one Ta adatom on strained Cu(100) (ε$_{xx}$ = ε$_{yy}$ = +1.5%) by transition-state theory on RPBE with r2SCAN+rVV10's prefactor (remark: not checked against measurements; functionals disagree on its spin) => hopping rate per path in the easiest direction at 25 °C 4.0 s⁻¹, hopping rate per path in the easiest direction at 100 °C 910 s⁻¹, hopping rate per path in the easiest direction at 250 °C 450000 s⁻¹, hopping rate per path in the easiest direction at 400 °C 1.4e+07 s⁻¹
a single Zn adatom on Re(0001) by transition-state theory on r2SCAN+rVV10 (remark: this method missed its lab check on barriers) => hopping rate per path in the easiest direction at 25 °C 8.1e+09 s⁻¹, hopping rate per path in the easiest direction at 100 °C 2.5e+10 s⁻¹, hopping rate per path in the easiest direction at 250 °C 8.9e+10 s⁻¹
single Co atom adsorbed on a pseudomorphic Pt bilayer on Ir(111) by transition-state theory on RPBE with r2SCAN+rVV10's prefactor (remark: not checked against measurements; the added element's arrangement is assumed) => hopping rate per path in the easiest direction at 25 °C 4e+09 s⁻¹, hopping rate per path in the easiest direction at 100 °C 1.4e+10 s⁻¹, hopping rate per path in the easiest direction at 250 °C 6.1e+10 s⁻¹
isolated Al adatom on clean β-Si$_{3}$N$_{4}$(0001) by transition-state theory on r2SCAN+rVV10 (remark: this method missed its lab check on barriers; the search for paths was incomplete; a saddle lies slightly off the traced path; it lies within the top layers, so is no ordinary adatom; the program warned about an electronic state; the surface is metastable, as it has a lower form) => hopping rate per path in the easiest direction at 25 °C 5.5e-15 s⁻¹, hopping rate per path in the easiest direction at 100 °C 1.7e-09 s⁻¹, hopping rate per path in the easiest direction at 250 °C 0.0030 s⁻¹, hopping rate per path in the easiest direction at 400 °C 8.7 s⁻¹
Si_1 on Pd(111) by transition-state theory on PBEsol (remark: the same calculation in r2SCAN+rVV10 missed its lab check on barriers) => hopping rate per path in the easiest direction at 25 °C 2.9e+08 s⁻¹, hopping rate per path in the easiest direction at 100 °C 2.1e+09 s⁻¹, hopping rate per path in the easiest direction at 250 °C 2e+10 s⁻¹, hopping rate per path in the easiest direction at 400 °C 6.9e+10 s⁻¹
single silver adatom on tantalum (110) subjected to 1.5% in-plane biaxial compression by transition-state theory on PBEsol with r2SCAN+rVV10's prefactor (remark: not checked against measurements) => hopping rate per path in the easiest direction at 25 °C 1.7e+07 s⁻¹, hopping rate per path in the easiest direction at 100 °C 1.6e+08 s⁻¹, hopping rate per path in the easiest direction at 250 °C 2e+09 s⁻¹, hopping rate per path in the easiest direction at 400 °C 7.9e+09 s⁻¹
Os_1 on Al(111) by transition-state theory on PBEsol (remark: the same calculation in r2SCAN+rVV10 missed its lab check on barriers; it's partly embedded in the top layer; the prefactor is assumed, and may be tenfold off) => hopping rate per path in the easiest direction at 25 °C 14000 s⁻¹, hopping rate per path in the easiest direction at 100 °C 980000 s⁻¹, hopping rate per path in the easiest direction at 250 °C 1.3e+08 s⁻¹, hopping rate per path in the easiest direction at 400 °C 2.1e+09 s⁻¹
Ir_1 on Hf(0001) by transition-state theory on r2SCAN+rVV10 with PBEsol's prefactor (remark: this method missed its lab check on barriers; the program warned about an electronic state; the slab's magnetism may be an artefact) => hopping rate per path in the easiest direction at 25 °C 4.3e+06 s⁻¹, hopping rate per path in the easiest direction at 100 °C 6.2e+07 s⁻¹, hopping rate per path in the easiest direction at 250 °C 1.3e+09 s⁻¹, hopping rate per path in the easiest direction at 400 °C 7e+09 s⁻¹